Computed values

Si(110), with one H on each top Si atom, etch step (*Si)(*SiH)2Si(OH) + H2O2(g) → (*SiH)2Si(OH)2 + *Si(OH) (H2O2 breaking the Si-Si back bond), 1.25 nm² cell by r2SCAN+rVV10 (remark: not checked against measurements) → ΔE_rxn from isolated reactants to product -4.81 eV
reaction AlI* + H* → Al* + HI* on Al/Co-terminated CoAl(110) by optB88-vdW//rev-vdW-DF2 (remark: this method puts whole depositions too far uphill) → energy of reaction with all species adsorbed separately 2.13 eV
the gas-phase ion-pair formation e⁻ + Ir(allyl)(CO)3 → Ir(allyl)(CO)2⁻ + CO⁺ + e⁻ by r2SCAN-D4//ωB97X-D3(BJ) (remark: not checked against measurements) → thermochemical threshold at 0 K 14.06 eV
M-phase (P21/c) Hf0.5Zr0.5O2 (-101) film with 8 layers of metal ions and vacuum on both sides, Hf and Zr in alternate planes, at +3% biaxial strain, bare by r2SCAN+rVV10 (remark: not checked against measurements) → bulk stress σ_xx at the same strain (x along the 5.37 Å in-plane cell edge, tension positive) 11.93 GPa, σ_yy of the identically strained bulk (in-plane y ⊥ 5.37 Å lattice vector, tensile > 0) 10.41 GPa, unsigned in-plane shear stress of the strain-matched bulk in the direction of the 5.37 Å cell edge 0.02 GPa, tensile surface stress along the 5.37 Å in-plane lattice vector (compression negative) -4.70 N/m, surface stress f_⊥ (perpendicular to the 5.37 Å cell edge, positive for tension) 1.33 N/m, shear surface stress abs(f_12) (axis 1 along the 5.37 Å lattice vector) 0.02 N/m
gas-phase reaction TiF2Cl2 → TiFCl2 + F by ωB97M(2)//PBE0-D3(BJ) → reaction enthalpy for bond cleavage at 298 K 534.2 kJ mol⁻¹
fourth transition state in the aqueous cleavage of the Ge-O bond of Ge(OH)F2-OGe(OH)3 (a cluster model of GeO2) by F⁻, 3 further explicit waters, etchant at 1 mol/L, associative path; at this point: Ge-O breaks by ωB97M-V/SMD//B3LYP-D4 → WBI of the Ge–O bond to the leaving group 0.12, IAO net charge q(Ge) of the central atom 1.82 e, IAO charge on the leaving O -0.85 e
amorphous Si3N4 with 4.3 NH2 and 4.3 NH per nm², tetrakis(dimethylamido)hafnium adsorbed on a full inhibitor layer of butanoic acid (bound by nPrCOOH + NH2* → C4H7O2* + NH3; 4.3 per nm²), less one molecule per cell,, 1.16 nm² cell by transition-state theory on r2SCAN+rVV10 (remark: not checked against measurements; one patch of a glass that a learned potential made; the slab has a lower form; with estimated vibrations) → Arrhenius desorption activation energy of the intact molecule at 250 °C 0.67 eV, log10 of the prefactor of molecular desorption in s⁻¹ at 250 °C 19.1, log10 of the molecular desorption rate constant in s⁻¹ at 150 °C 11.1, log10 of the molecular desorption rate constant in s⁻¹ at 250 °C 12.7
a-InGaZnO (In:Ga:Zn = 1:1:4), Zn atom (bonded to 4 O; 3.31 Å from the defect) at interstitial H (charge +1; as a hydroxyl; nearest metals Zn at 2.5 Å, Zn at 2.5 Å, Zn at 2.6 Å, Zn at 2.7 Å and Ga at 3.2 Å) by DFT-r2SCAN (remark: not checked against measurements; a learned potential made the glass; without the cell's charged background, about 0.2 eV higher per unit of positive charge; with the core hole its sign may differ) → Zn 1s binding energy shift in the initial-state approximation, relative to the Zn mean in the pristine film -0.02 eV, defect-induced initial-state shift in the Zn 1s binding energy of the same atom 0.08 eV
the gas-phase dissociative electron attachment e⁻ + SiH2Cl → SiHCl + H⁻ by PBE0-D3(BJ)//ωB97X-D3(BJ) (remark: not checked against measurements) → thermochemical threshold at 0 K 2.00 eV
Rh(211) with adsorbed CCHCHCCHCHCH2CO by rev-vdW-DF2 → net adsorbate charge (Bader partitioning of the electron density) -0.96 e, adsorption-induced work function change at a coverage of one adsorbate per 1.07 nm² -0.65 eV, highest harmonic wavenumber of the adsorbate 3038 1/cm
hydrogenated amorphous silicon carbonitride (SiCN:H) with 39% H (modelled as Si36N22C28H54), reaction Si-C + NH3 → Si-NH2 + H-C of one molecule with one Si-C bond, at one 1.85 Å bond picked as typical, with the attacked Si bonded to 1 N and 3 C, and the leaving C to 1 H and 3 Si at angles of 104°, 111° and 116° to the bond, in the product by r2SCAN+rVV10 (remark: the glass is a bond-switching model; other bonds change too) → Si···C separation of the attacked centre and the leaving atom 2.75 Å, distance from the molecule-derived N to the attacked Si site 1.81 Å, separation between the incoming molecule's N and the transferred H 2.55 Å, d(C_leaving–H_transferred) 1.09 Å
gas-phase dissociative ionization e⁻ + SiH(vinyl) → SiH + C2H3⁺ + 2 e⁻ by B2GP-PLYP-D3(BJ)//ωB97X-D3(BJ) (remark: not checked against measurements) → thermochemical threshold at 0 K 12.17 eV
polar orthorhombic Hf0.25Zr0.75O2 (space group 29) with cation-site Y at 12.5% and compensating O vacancies on 3.12% of the O sublattice, stress-free, one quasi-random Zr21Hf7Y4O62 cell, single domain, axis 1 the long one and 3 along the polarization as counted from fluorite by DFT-PBEsol (remark: not checked against measurements; a more distorted form of the stress-free polar phase is lower) → C44 59 GPa, C55 60 GPa, C66 94 GPa
OH-terminated amorphous InGaZnO4 (6.9 OH nm⁻²), surface In atom (bonded to 4 O, and to 2 F of the adsorbate; 1.3 Å below the adsorbate-free surface's top heavy atom) beside intact adsorbed MoF6, coverage 0.86 per nm² by r2SCAN ΔSCF on r2SCAN+rVV10 geometries (remark: its lab check passed, but had no case like this; one small patch, and a learned potential made the glass; the surface is metastable, as it has a lower form; at best metastable, as a reacted form is lower; a bond of the surface opens) → In 3d5/2 core-level shift with respect to the substrate line 0.74 eV, In 3d5/2 initial-state shift vs. the substrate line 0.39 eV, final-state relaxation term in BE(In 3d5/2) − BE(substrate In 3d5/2) 0.35 eV
HfF4(100), reaction HfH2* + F* + H2(g) → HfH3* + HF(g) at a top Hf atom (originally bonded to 6 F), 1.52 nm² cell by RPBE//r2SCAN+rVV10 (remark: not checked against measurements) → ΔE_uptake of the ligand 1.79 eV
scandium-doped AlN, rocksalt phase, doping level 33.3% of cation sites, stress-free, one quasi-random Al32Sc16N48 cell by HSE06 on r2SCAN+rVV10 geometries (remark: this method missed its lab check) → theoretical band gap (counting any defect levels) 2.50 eV
polar orthorhombic HfO2 (space group 29) with cation-site Mg at 3.12% and compensating O vacancies on 1.56% of the O sublattice, clamped to the polar phase's (001) plane at -1% biaxial strain, in its own lowest orientation, one quasi-random Hf31MgO63 cell by r2SCAN+rVV10 → effective CN of Mg 5.7, mean bond distance of Mg to its bonded neighbours 2.100 Å, effective CN of Hf 6.7, mean bond distance of Hf to its bonded neighbours 2.120 Å, effective CN of O 3.4, mean bond distance of O to its bonded neighbours 2.119 Å
silicon dangling bond with back bonds to two oxygen atoms and one silicon atom near the interface of SiO2 with Si0.75Ge0.25(110) strained to match the silicon lattice, 1.4 Å into the amorphous SiO2 from interface 1, total charge 0, reaction: Si• + HF → Si-F + H by r2SCAN+rVV10 (remark: one path at one site in one model; not checked against measurements) → IS energy referenced to the separated reactants, neutral dangling bond and gas-phase HF 0.05 eV, transition-state energy, E_TS, with the bare neutral dangling bond and HF in the gas phase as the energy zero 0.83 eV, energy change from the isolated neutral dangling bond and gaseous HF to the final state -0.90 eV, reaction energy at infinite separation of reactants and products -0.76 eV
the reaction SiHCl* → SiH* + Cl* on Ni(111) by RPBE//rev-vdW-DF2 (remark: not checked against measurements) → energy of reaction with all species adsorbed separately -0.30 eV
gas-phase reaction V(vinyl)4 → VH(vinyl)3 + C2H2 by PBE0-D3(BJ) (remark: not checked against measurements) → reaction enthalpy change, ΔH_rxn (298 K) 194.5 kJ mol⁻¹, entropy of reaction, ΔS_rxn (T = 298 K, P = 1 bar) 130 J/(mol K)
tetragonal Ti2N (dititanium nitride) [P42/mnm], migration of the C interstitial, at rest C takes a site of N and pushes that atom out by r2SCAN+rVV10 on rescaled r2SCAN geometries (remark: not checked against measurements; the lowest interstitial has a host atom off its site, which may take a high barrier to reach; in the undisturbed crystal it would dissolve less, bind to vacancies much more strongly and perhaps move faster; reaching this path from the most stable site may cost more) → migration barrier for 3D diffusion without ZPE correction 2.93 eV, activation energy for three-dimensional migration including r2SCAN zero-point energy 2.90 eV
α-alumina [R-3c], Fe atom occupying an Al lattice site by DD-RSH-CAM (remark: a charge may not be stable; a further charge may be stable; this method missed its lab check) → lowest charge state that is stable -2 e
gas-phase dissociative ionization e⁻ + AlHPh → AlPh⁺ + H + 2 e⁻ by r2SCAN-D4//ωB97X-D3(BJ) (remark: not checked against measurements) → thermochemical threshold at 0 K 9.53 eV
gas-phase reaction [La(SiH3)3]2 → 2 La(SiH3)3 by CCSD(T)//PBE0-D3(BJ) (remark: not checked against measurements; a species has a lower, rearranged form) → Δ_dissH(298 K) 341.5 kJ mol⁻¹